| formula | system | method | remark | segregation energy from its most stable site in bulk Ru (negative if bound) (mean per solute atom) [eV] |
|---|---|---|---|---|
| O at the asymmetric 77° grain boundary (9 -5 -4 -3)/(-3 8 -5 -7) in hcp Ru | lowest arrangement found, 8.69 solute atoms per nm² | PBEsol | not checked against measurements; the solute changed the boundary's structure; a lower structure may exist | -2.47 |